DFT results

Crystal & Symmetry & Case & Theory & Remark & Formation enthalpy [eV per atom] \\
\hline
Sc2InGaO6 & P-3m1 & - & DFT (PBEsol) & doubtful: it includes the strain energy of another functional's geometry & -2.7 \\
Na3SI & Pm-3m, #221 & initial space group R32 & PET-OMat-S (machine-learned potential) & - & -1.2 \\